First-principles data

1. rock-salt TiC (Fm-3m, No. 225): r2SCAN meta-GGA product of λ and the phonons' mean square energy in r2SCAN 688 meV², logarithmic mean energy of the phonons that couple in r2SCAN 49.7 meV
2. TmMgGa (P-62m, No. 189): r2SCAN meta-GGA product of λ and the phonons' mean square energy in r2SCAN 25 meV², logarithmic mean energy of the phonons that couple in r2SCAN 13.2 meV
3. HoPt$_{7}$Ge$_{2}$ (I4/mmm, No. 139): r2SCAN meta-GGA product of λ and the phonons' mean square energy in r2SCAN 38 meV², logarithmic mean energy of the phonons that couple 11.7 meV
4. NiCu$_{4}$Al$_{5}$ (C2/m, No. 12): r2SCAN meta-GGA product of λ and the phonons' mean square energy in r2SCAN 154 meV², logarithmic mean energy of the phonons that couple in r2SCAN 22.2 meV
5. ScTc$_{2}$ (I4/mmm, No. 139): r2SCAN meta-GGA product of λ and the phonons' mean square energy in r2SCAN 131 meV², logarithmic mean energy of the phonons that couple in r2SCAN 22.4 meV, thermodynamic critical field at 0 K 0 mT
6. Dy$_{5}$AsSe$_{5}$ (C2/m, No. 12): r2SCAN meta-GGA product of λ and the phonons' mean square energy in r2SCAN 67 meV², logarithmic mean energy of the phonons that couple in r2SCAN 13.6 meV, thermodynamic critical field at 0 K 0 mT
7. Sc$_{8}$ZrN$_{6}$ (R-3, No. 148): r2SCAN meta-GGA product of λ and the phonons' mean square energy in r2SCAN 501 meV², logarithmic mean energy of the phonons that couple in r2SCAN 38.5 meV
8. Li$_{6}$SrCa$_{6}$ (Immm, No. 71): r2SCAN meta-GGA product of λ and the phonons' mean square energy in r2SCAN 67 meV², logarithmic mean energy of the phonons that couple in r2SCAN 12.9 meV
9. Sr3AuSn3 (C2/m): r2SCAN meta-GGA product of λ and the phonons' mean square energy in r2SCAN 32 meV², logarithmic mean energy of the phonons that couple in r2SCAN 8.7 meV
10. Sc$_{6}$As$_{5}$Se (C2/m, No. 12): r2SCAN meta-GGA product of λ and the phonons' mean square energy in r2SCAN 95 meV², logarithmic mean energy of the phonons that couple in r2SCAN 24.2 meV
11. Ti$_{4}$Ta$_{2}$C$_{5}$ (C2/m, No. 12): r2SCAN meta-GGA product of λ and the phonons' mean square energy in r2SCAN 870 meV², logarithmic mean energy of the phonons that couple 40.1 meV
12. Tb4CuAl12 (Im-3m): r2SCAN meta-GGA product of λ and the phonons' mean square energy in r2SCAN 180 meV², logarithmic mean energy of the phonons that couple in r2SCAN 20.8 meV